surface reaction SiI$_{2}$OH_ads → SiI$_{2}$_ads + OH_ads on tetragonal MoSi$_{2}$(112), Si termination by harmonic transition-state theory on RPBE//rev-vdW-DF2 (remark: a pose with a barely broken bond is lower; the saddle is mainly another motion than the bond's breaking) -> log10 of the reverse rate constant in s⁻¹ at 300 °C, per site at unit coverages 8.0
the reaction Ta(N(CH3)2)4(NH2)* + H* → Ta(N(CH3)2)3(NH2)* + HN(CH3)2* on N-terminated ε-TaN(10-11) by harmonic transition-state theory on rev-vdW-DF2 (remark: this method missed its lab check on barriers; a much lower path may exist) -> log10 of the site-normalized forward rate constant in s⁻¹ at unit coverages, 200 °C -16.9, log10 of the site-normalized forward rate constant in s⁻¹ at unit coverages, 300 °C -11.6, log10 of the site-normalized forward rate constant in s⁻¹ at unit coverages, 400 °C -7.9, log10 of the reverse rate constant in s⁻¹ at 300 °C, per site at unit coverages -22.6
slab of Si(100)-(2×1) with each dimer atom capped by one H and HCl subsequently added at an areal density of 5.1 nm⁻², recoil ejection of SiCl3 from the surface, one run with SiCl$_{3}$ recoiling as a unit at an initial 4.402 eV along the outward normal, bound to the surface by 1 Si–Si bond, its Si starting 1.07 Å below the uppermost atom, 1.18 nm² supercell at 0 K by r2SCAN molecular dynamics -> height gain of the SiCl$_{3}$ after 20.59 fs 0.5 Å, height gain of the SiCl$_{3}$ after 44.79 fs 1.02 Å, height gain of the SiCl$_{3}$ after 73.39 fs 1.52 Å, height gain of the SiCl$_{3}$ after 112.99 fs 2.01 Å, height gain of the SiCl$_{3}$ after 194.39 fs 2.51 Å
the gas-phase dissociation Zn(NiPr2)⁺ → Zn⁺ + NiPr2 by ωB97M-V//ωB97X-D3(BJ) (remark: not checked against measurements; a ground state's spin is unsure; the ion is at best metastable) -> energy of dissociation at 0 K 2.90 eV
gas-phase EI fragmentation GeH$_{2}$Cl + e⁻ → [GeH$_{2}$]⁺ (ion–neutral complex) + Cl + 2e⁻ by CCSD(T)//ωB97X-D3(BJ) (remark: not checked against measurements) -> thermochemical threshold at 0 K 11.85 eV
amorphous Si$_{3}$N$_{4}$ surface with 4.3 NH$_{2}$ nm⁻² and 4.3 NH nm⁻², reaction [C4H7O2]* + HfCp(NMe2)3 → NMe2* + [C4H7O2]Hf(C5H5)(NMe2)2 (HfCp(NMe2)3 = (cyclopentadienyl)tris(dimethylamido)hafnium) at a full inhibitor layer of butanoic acid (bound by nPrCOOH + NH2* → C4H7O2* + NH3; 4.3 per nm²), less one molecule per cell,, 1.16 nm² slab cell, gas phase at 10 Pa by transition-state theory on r2SCAN+rVV10 (remark: not checked against measurements; a higher saddle may lie on the way; an unconfirmed saddle; its edge-sharing tetrahedra may be unusually reactive; one patch of a glass that a learned potential made; the slab has a lower form; with estimated vibrations) -> log10 A (s⁻¹), reaction from the adsorbed state, 250 °C 11.0
interstitial O at the asymmetric 61.9° grain boundary (1 -5 5)/(-7 -1 1) (Σ17) in bcc Mo, site ranked 32 of 60 from the most stable by a learned potential, 0.71 solute atoms per nm² by DFT (PBEsol) (remark: not checked against measurements) -> impurity segregation energy from the most stable site in the molybdenum bulk (negative if the impurity is bound) -1.15 eV
TiN (titanium nitride) (space group No. 225), isolated [111] wire in vacuum, 0.94 nm in diameter,, 54 atoms/cell, cell formula Ti$_{27}$N$_{27}$ by PBEsol on rescaled r2SCAN geometries (remark: functionals differ widely on its moments) -> maximum atomic magnetic moment 0.17 μ_B, minimum local magnetic moment (negative if antiparallel to the largest) -0.01 μ_B, net magnetic moment per 54-atom cell (sum of atomic moments) 2.05 μ_B